DFT results

Compound  Space group  Method  Formation energy [eV/atom]
Sr6MgHfB6O18  R-3, rhombohedral  r2SCAN  -3.1
LuIn7Se20 (lutetium indium selenide)  Cm, monoclinic  r²SCAN+rVV10  -0.5